1. H interstitial defect in amorphous InGaZnO₄, cooling rate = 3 K/ps, Fermi level at the conduction band minimum, against ½H2: HSE06 (remark: a learned potential made the glass; the activation energy is too high, to judge by measurements) spread (σ) between samples of the lowest formation energy plus long-range migration barrier, charge +1 0.07 eV